Simulation summary

HSE06 hybrid DFT run on YAlGeO5 in Pbam finished: calculated band gap = 5.95 eV
r2SCAN+rVV10 run on TiP2S6 in Fdd2 finished: density = 2.25 g/cm³, energy above competing phases = -34 meV/atom, cohesive energy = 4.06 eV/atom
DD-RSH-CAM with spin-orbit coupling run on Ag2CdGeS4 in Pmn21 finished: calculated excess of the least direct gap over the band gap by DD-RSH-CAM = 0.00 eV
r2SCAN meta-GGA run on LaCu6 in P21/c finished: adsorption energy of H2O by r2SCAN = -0.86 eV, adsorption energy of NH3 by r2SCAN = -0.90 eV, adsorption energy of H2O less that of NH3 by r2SCAN = 0.037 eV
r2SCAN meta-GGA run on Sr3ZrSn12O16 in P1 finished: density = 5.60 g/cm³, energy above competing phases = 200 meV/atom, cohesive energy = 4.74 eV/atom
DD-r2SCANH run on Er3OS2F3 in Cc (remark: 4f levels left out) finished: excess of the least direct gap over the band gap by DD-r2SCANH = 0.00 eV
the study of a defect in DD-RSH-CAM (with r2SCAN's lattice and size correction) run on Hf2(CN2)N2 in P-3m1, indium substituting for hafnium (In_Hf) finished: defect's donor level by DD-RSH-CAM, below the conduction-band bottom = 3.18 eV, defect's acceptor level by DD-RSH-CAM, above the valence-band top = 1.14 eV, defect's deepest level by DD-RSH-CAM, from the nearer band edge = 1.14 eV
r2SCAN meta-GGA run on Na4BaGe2Si10B2O30 in P-1 finished: bulk modulus = 92 GPa